Calculated properties

| Formula | Symmetry | Method | Result |
|---|---|---|---|
| MgAu14Zn | P4/mmm | r²SCAN | number of 5d electrons per gold atom in filled states 9.8; DOS-weighted average of E − E$_F$ over occupied Au 5d states -4.52 eV; number of 3d electrons per zinc atom in filled states 10; DOS-weighted average of E − E$_F$ over occupied Zn 3d states -7.81 eV |
| Al$_2$Ga$_9$Mg | #191 | r²SCAN | number of 4s electrons per gallium atom in filled states 1.2; DOS-weighted average of E − E$_F$ over occupied Ga 4s states -5.33 eV; number of 4p electrons per gallium atom in filled states 1.9; DOS-weighted average of E − E$_F$ over occupied Ga 4p states -4.27 eV; number of 3p electrons per aluminum atom in filled states 1.9; DOS-weighted average of E − E$_F$ over occupied Al 3p states -4.77 eV |
| Au$_2$RhMn | #123 | r²SCAN | reflection dip wavelength λ$_{dip}$ 410 nm; dip reflectivity R$_{dip}$ 56 % |
| Rb$_3$TeF | #221 | r2SCAN+rVV10 shifted to the HSE06 gap | direct absorption onset at α = 10 μm⁻¹ 3.76 eV; direct-transition absorption coefficient α(589 nm) 0.00 per μm; photovoltaic efficiency limit of a 0.5 μm film from direct optical transitions 2.9 % |
| RuPbLi$_2$F$_8$ | #12 | r²SCAN | formation enthalpy -2.50 eV per atom |
| RuGdC$_2$ | #63 | r²SCAN | bare Drude plasma energy 4.01 eV; smallest principal Drude plasma energy ħω_p 1.71 eV; lowest volume plasmon energy E$_p$ 14.66 eV; solar energy absorption of an opaque layer 50 %; visible light transmittance of a 10 nm film 27 %; hyperbolic bandwidth 0.15 eV |
| VCoCs$_2$Se$_4$ | #70 | r2SCAN+rVV10 | first-neighbor distance r(V–Se) 2.31 Å; first-neighbor distance r(Co–Se) 2.37 Å; first-neighbor distance r(Cs–Se) 3.61 Å |
| CuH$_8$C$_{10}$O$_4$F$_6$ | #2 | r2SCAN+rVV10 | energy above the hull (EAH) 260 meV/atom; atomization energy per atom 4.80 eV per atom; density 2.13 g cm⁻³ |
| NpGdO$_5$ | #15 | r²SCAN | first-neighbor distance r(Np–O) 1.88 Å; first-neighbor distance r(Gd–O) 2.28 Å |
| UBaCsO$_4$ | #107 | HSE | calculated E$_g$ (direct) 3.61 eV |
| ZrCu$_2$BaS$_4$ | #23 | r²SCAN | Pugh ratio (K/G) 2.84; speed of longitudinal sound waves 3.45 km s⁻¹; sound velocity v$_T$ (shear mode) 1.69 km s⁻¹; average sound speed v$_{avg}$ 1.89 km s⁻¹; T$_D$ 195 K; minimum lattice thermal conductivity 0.45 W/(m·K) |
| Am(HF)(BF4)2F | P21/m | r²SCAN | atomic volume 12.1 Å³ per atom |
| Cs2Rb2RuO4 | C2/m | HSE | calculated E$_g$ (direct) 2.07 eV |
| Al$_4$ZnLa$_5$ | #123 | r²SCAN | ε′(633 nm) -2.8; ε″(633 nm) 22 |
| MgGeBr$_4$ | #166 | r2SCAN+rVV10 | formation enthalpy -1.12 eV per atom |
| C$_{15}$H$_{12}$ClN$_3$O$_5$ | #4 | r2SCAN+rVV10 | energy above the hull (EAH) 358 meV/atom; atomization energy per atom 5.02 eV per atom; density 1.65 g cm⁻³ |